{"formula": "triclinic Nd₂Mo₄O₁₅ (neodymium molybdenum oxide)", "sg": "P1̄, no. 2", "xc": "r²SCAN", "largest eigenvalue of κ_lat (r2SCAN, phonon BTE, T = 300 K) [W/mK]": 0.91}